ZnEuPH (P63mc), Mössbauer hyperfine parameters of 151Eu
functional: r2SCAN
isomeric shift of Eu referred to EuF3: -10.4 mm/s
europium nuclear quadrupole coupling e²Qq: -1.66 mm/s
principal EFG component Vzz at the Eu site: -1.32 ×10²¹ V/m²
Eu quadrupolar asymmetry parameter ηQ: 0.00